With r2SCAN+rVV10, we obtain for a top Al atom (originally bonded to 3 O and 3 F) carrying 2 CH3 (the surface has 2 F fewer) on fluorinated alpha-Al2O3(0001), 15.3 F/nm² (1.37 nm² supercell) an Al Bader charge of 2.55 e, a total Bader charge of the ligands of -1.54 e, an outward relaxation of the Al atom of 0.11 Å, a d_min(Al–surface) of 1.81 Å and a residual coordination number of the Al atom to the surface of 4.